DFT results

DFT (PBEsol) gives BaGeTeO<sub>6</sub> [No. 188] a single-crystal elastic constant C33 of 125.5 GPa, a single-crystal elastic constant C44 of 32.68 GPa, a Poisson's ratio (Voigt–Reuss–Hill average) of 0.308, a longitudinal wave velocity of the polycrystalline aggregate of 5.421 km s⁻¹, an aggregate shear-wave velocity V<sub>S</sub> of 2.857 km s⁻¹ and a Debye temperature derived from elastic moduli of 389.2 K.

r2SCAN meta-GGA predicts that In<sub>7</sub>P<sub>2</sub>AsSb<sub>4</sub> [No. 160] has a minimum optical phonon frequency ω<sub>min</sub> at the Γ point (imaginary modes negative) of 22.56 cm-1, a lattice thermal conductivity (κ<sub>xx</sub> + κ<sub>yy</sub> + κ<sub>zz</sub>)/3 at room temperature of 9.810 W m-1 K-1, a basal-plane (⊥ c) lattice thermal conductivity at room temperature of 10.48 W m-1 K-1 and an average lattice thermal conductivity of the isotopically pure crystal at room temperature of 9.848 W m-1 K-1.

r2SCAN meta-GGA predicts that PtAg<sub>4</sub>Sn [No. 12] has an atomic volume of 18 Å^3/atom.

HSE12 predicts that SiGeC3 [Cm] has a directionally averaged hole effective mass (harmonic mean) of 0.338 m₀ and a maximum phonon frequency at Γ (simulation cell) of 999.0 cm-1.